Computed values

formula & case & method & remark & result \\
\hline
amorphous SiO$_{2}$ surface bearing 4.1 OH per square nanometre & etch step (*O)SiF3 + HF(g) → *OH + SiF4(g) (HF breaking the last Si-O back bond, with a neighbouring group of the surface as the proton's relay; once the site has reacted with 1 HF), at a site where one Si atom starts bonded to F at 1.56, F at 1.57, F at 1.57, O at 1.59 Å, 1.45 nm² cell & r²SCAN+rVV10 & not checked against measurements; a better way to the gas may need less; one patch of a glass that a learned potential made; one site of one small amorphous model; the surface is metastable, as it has a lower form & desorption energy of the product molecule 0.37 eV \\
Cl/Si(001)-(2×1) with rebonded SB-type steps & reaction Si2H6(g) + Cl* → SiH3* + SiH3Cl(g) (exchange with a surface group; the two bonds swap partners) at a surface Si atom that is rebonded to a step, 4.73 nm² cell & HSE06-D3(BJ)//r²SCAN+rVV10 & not checked against measurements; includes a rearrangement after desorption; other bonds change too; the product isn't quite the equation's & desorption energy E$_{des}$ (gaseous product) -1.66 eV \\
chlorine-terminated Si(001)-2×1 surface & reaction P(SiH3)3(g) + Cl* → P(SiH3)2* + SiH3Cl(g) (exchange with a surface group; the two bonds swap partners) at a surface Ge atom next to Ge, 2.36 nm² cell & rev-vdW-DF2//r²SCAN+rVV10 & not checked against measurements; includes a rearrangement after desorption & desorption energy E$_{des}$ (gaseous product) -0.39 eV \\